1. zinc niobium telluride (Zn<sub>2</sub>Nb<sub>2</sub>Te<sub>5</sub>) (space group #164): r2SCAN+rVV10 magnetic moment per atom 0.00 μ_B/atom
2. Mo6Fe5BeB6 (space group Pmn21): DFT-r2SCAN V/N 10.3 A^3/atom